DFT results

Al2PN (P-4m2) | PET-MAD-S 1.6 (machine-learned potential) | mixing energy relative to AlP and AlN in the F-43m structure: 308.6 meV atom⁻¹